GGA-PBE predicts that the (11-20) face of AlN3ScY in P3m1 (9.5 Å film) has an ionization energy of 2.91 eV. PBE0@PBE predicts that the (11-20) face of S2SeZn3 in P3m1 (7.7 Å film) has a calculated smallest direct gap of 4.143 eV. r2SCAN+D3(BJ) gives a neutral Cd vacancy in H2CdO2 in P-3m1 (30-atom cell) a mean outward shift of the defect site's first shell of neighbours of 0.230 Å and a largest shift of a host atom of 0.594 Å. GGA-PBE predicts that Zn4Se3S in P-43m has a calculated band gap of 1.64 eV. GLLB-SC gives C5Si6Sn in P31m a hole mass (harmonic mean over directions) of 0.518 m_e. GGA-PBE gives ordered Sc0.5Ga0.5N in P4/mmm an energy of mixing from ScN and GaN in the Fm-3m structure of 83.69 meV/atom. GGA-PBE gives GaH2LiNa in I4mm a formation energy of -0.14 eV per atom. vdW-DF-C09 gives the (110) surface of Fe2CoNi in P4/mmm (3.4 Å film) a work function of 4.52 eV.